formula; symmetry; system; method; ω at 50% κ_ph accumulation [cm-1]; ω at 90% κ_ph accumulation [cm-1]
SrFe2(SeO3)4; P2/m, no. 10; evaluated at temperature T = 600 K; r2SCAN+U; 48; 202
Sr2CoRuO6; C2/m, no. 12; evaluated at temperature T = 600 K; r2SCAN+U; 91; 304
InAlRuO6; P-31c, no. 163; evaluated at temperature T = 600 K; r2SCAN meta-GGA; 78; 204
marcasite-type FeSe2; -; evaluated at temperature T = 300 K; r2SCAN meta-GGA; 116; 200
SrCo6O11; P63/mmc, no. 194; evaluated at temperature T = 300 K; r2SCAN+U; 84; 278
TiFeRhGa; F-43m; at 600 K; r2SCAN meta-GGA; 114; 222
Co2GeO4; R-3m, no. 166; evaluated at temperature T = 300 K; r2SCAN+U; 77; 181
MgMnTiS4; Imma; at 300 K; r2SCAN meta-GGA; 41; 133
ZnTiN2; Pna21, no. 33; evaluated at temperature T = 300 K; r2SCAN meta-GGA; 62; 117
NiSi(BO3)2; R-3; at 600 K; r2SCAN+U; 133; 389
GaPSeS3; P1; at 300 K; r2SCAN meta-GGA; 44; 89
TaO2; I41/a, no. 88; evaluated at temperature T = 600 K; r2SCAN meta-GGA; 65; 229
K2Li2USe4; C2/m; at 300 K; r2SCAN+rVV10; 47; 114
Li2NiO3; C2/m, no. 12; evaluated at temperature T = 600 K; r2SCAN+U; 136; 373
Mn2NbO3(PO4); Cm, no. 8; evaluated at temperature T = 300 K; r2SCAN+U; 64; 199
Cs2LiNbS4; P-1, no. 2; evaluated at temperature T = 300 K; r2SCAN+rVV10; 23; 63
Zn5Se4S; P3m1, no. 156; evaluated at temperature T = 300 K; r2SCAN meta-GGA; 43; 91
AgMg2InSe4; I-42m, no. 121; evaluated at temperature T = 300 K; r2SCAN+rVV10; 26; 88
ZnIn2O4; Pnma, no. 62; evaluated at temperature T = 300 K; r2SCAN meta-GGA; 57; 162
AgAlTeS; Cc, no. 9; evaluated at temperature T = 300 K; r2SCAN+rVV10; 26; 186
BeP2O6; P21/c, no. 14; evaluated at temperature T = 300 K; r2SCAN meta-GGA; 86; 400
ErSCl; Pmmn, no. 59; evaluated at temperature T = 600 K; r2SCAN+rVV10; 47; 130
BaCaMgP2; Cmc21; at 300 K; r2SCAN+rVV10; 46; 192
YAlTe2; Pm, no. 6; evaluated at temperature T = 300 K; r2SCAN+rVV10; 58; 114